| crystal | space group | functional | calculated band gap [eV] |
|---|---|---|---|
| Al4MnCu | P4/mmm | r2SCAN meta-GGA | 0.00 |